SevenNet-0 (machine-learned potential) predicts that LaCdGa in P-6m2 has a lowest q = 0 optical phonon frequency ν_opt (minus sign if imaginary) of 33.64 1/cm.
DFT (PBE) predicts that wurtzite ZnO (uniaxial strain ε = +1.5% along [11-20]) has a lowest q = 0 optical phonon frequency ν_opt (minus sign if imaginary) of 88.33 1/cm.
DFT (PBE) predicts that hieratite (K2SiF6) (uniaxial strain ε = +1.6% along [001]) (remark: doubtful) has a lowest q = 0 optical phonon frequency ν_opt (minus sign if imaginary) of 27.23 1/cm.
GFN1-xTB (tight binding) predicts that SiC in R-3m (+0.8% uniaxial strain along [11-20]) has a lowest q = 0 optical phonon frequency ν_opt (minus sign if imaginary) of 202.0 1/cm.
DFT (PBE) gives Ga2AlAs3 in Imm2 (in the unit cell of Ga2AlP3) a lowest q = 0 optical phonon frequency ν_opt (minus sign if imaginary) of 65.51 1/cm.
PET-MAD-S 1.6 (machine-learned potential) gives Hf4C3Si in P63/mmc a lowest q = 0 optical phonon frequency ν_opt (minus sign if imaginary) of 38.33 1/cm.
DFT (PBEsol) predicts that alumotantite (AlTaO4) (+1.6% (010) biaxial strain, out-of-plane dimension fixed) has a lowest q = 0 optical phonon frequency ν_opt (minus sign if imaginary) of 79.45 1/cm.
PET-OMat-S (machine-learned potential) predicts that TiCr3O6 in R3 has a lowest q = 0 optical phonon frequency ν_opt (minus sign if imaginary) of 153.6 1/cm.